Simulation summary

orthorhombic SrMgAgAl2 (Imm2), neutral vacant Al site (VAl) (5-fold site), 25-atom host supercell, chemical potentials taken from the elemental phases; HSE06 (remark: doubtful: it includes the strain energy of another functional's geometry); defect formation enthalpy ΔH_f 1.03 eV